| crystal | space group | method | volumetric mass density [g/cm3] | mean nearest-neighbour (NN) spacing [Å] | a-axis length [Å] | c-axis length [Å] | ⟨d⟩ from the Cu site to its 12 NNs [Å] | experiment |
|---|---|---|---|---|---|---|---|---|
| CuPt intermetallic | #187 | PBEsol | 15.96 | 2.644 | 2.696 | 4.273 | 2.670 | CuPt (hongshiite, R-3m): density 15.75 g/cm³ |